BaSr2Ge3S9 (P-1, No. 2) was studied in r2SCAN+rVV10, where its mean Ba Bader volume equals 28.1 Å³, its mean Sr Bader volume equals 19.3 Å³, its mean Ge Bader volume equals 12.8 Å³ and its mean S Bader volume equals 31.3 Å³. CaYZnIn (P4mm, No. 99) was studied in r²SCAN, where its mean Ca Bader volume equals 15.4 Å³, its mean Y Bader volume equals 18.3 Å³, its mean Zn Bader volume equals 30.4 Å³ and its mean In Bader volume equals 37.5 Å³. YRh2Zn2 (P4/mbm, No. 127) was studied in r²SCAN, where its mean Y Bader volume equals 14.4 Å³, its mean Rh Bader volume equals 20.2 Å³ and its mean Zn Bader volume equals 12.5 Å³. Within r²SCAN, CeGdCu2O2Te2 (P4mm, No. 99) is found to have a mean Ce Bader volume of 19.0 Å³, a mean Gd Bader volume of 16.3 Å³, a mean Cu Bader volume of 14.5 Å³, a mean O Bader volume of 13.1 Å³ and a mean Te Bader volume of 32.8 Å³. C20H40N4P2 (P-1, No. 2) was studied in r2SCAN+rVV10, where its mean C Bader volume equals 9.0 Å³, its mean H Bader volume equals 7.1 Å³, its mean P Bader volume equals 18.9 Å³ and its mean N Bader volume equals 11.9 Å³. Rb3PrAc2S6 (C2/m) was studied in r2SCAN+rVV10, where its mean Rb Bader volume equals 28.8 Å³, its mean Pr Bader volume equals 20.6 Å³, its mean Ac Bader volume equals 25.1 Å³ and its mean S Bader volume equals 36.8 Å³. C10H8Cl2O4 (P-1) was studied in r2SCAN+rVV10, where its mean C Bader volume equals 8.6 Å³, its mean H Bader volume equals 6.1 Å³, its mean O Bader volume equals 15.7 Å³ and its mean Cl Bader volume equals 28.2 Å³. IrCuGa (P-6m2, No. 187) was studied in r²SCAN, where its mean Ir Bader volume equals 18.1 Å³, its mean Cu Bader volume equals 10.7 Å³ and its mean Ga Bader volume equals 10.9 Å³. Within r2SCAN+rVV10, C5H11CoNO7S (P2_1, No. 4) is found to have a mean N Bader volume of 10.1 Å³, a mean H Bader volume of 3.4 Å³, a mean Co Bader volume of 9.4 Å³, a mean C Bader volume of 6.4 Å³, a mean O Bader volume of 16.6 Å³ and a mean S Bader volume of 25.2 Å³. ScAuZn (Immm, No. 71) was studied in r²SCAN, where its mean Sc Bader volume equals 11.3 Å³, its mean Au Bader volume equals 25.7 Å³ and its mean Zn Bader volume equals 16.4 Å³. RbPdH3 (P6_3/mmc, No. 194) was studied in r²SCAN, where its mean Rb Bader volume equals 30.6 Å³, its mean Pd Bader volume equals 21.1 Å³ and its mean H Bader volume equals 9.8 Å³. Within r2SCAN+rVV10, La6ZnSe5 (C2/m, No. 12) is found to have a mean La Bader volume of 24.0 Å³, a mean Zn Bader volume of 33.9 Å³ and a mean Se Bader volume of 33.0 Å³. Li6PbI8 (Fm-3m, No. 225) was studied in r2SCAN+rVV10, where its mean Li Bader volume equals 4.4 Å³, its mean Pb Bader volume equals 25.0 Å³ and its mean I Bader volume equals 49.4 Å³. Within r²SCAN, Rb2BiMoO4(PO4) (Ibca, No. 73) is found to have a mean Rb Bader volume of 27.0 Å³, a mean Bi Bader volume of 16.4 Å³, a mean Mo Bader volume of 11.7 Å³, a mean P Bader volume of 2.8 Å³ and a mean O Bader volume of 17.5 Å³. MgAl2Te4 (I-4, No. 82) was studied in r2SCAN+rVV10, where its mean Mg Bader volume equals 7.7 Å³, its mean Al Bader volume equals 8.5 Å³ and its mean Te Bader volume equals 50.2 Å³. CoTaNbO6 (P4_2nm, No. 102) was studied in r2SCAN+U, where its mean Co Bader volume equals 9.2 Å³, its mean Ta Bader volume equals 9.0 Å³, its mean Nb Bader volume equals 8.9 Å³ and its mean O Bader volume equals 12.7 Å³.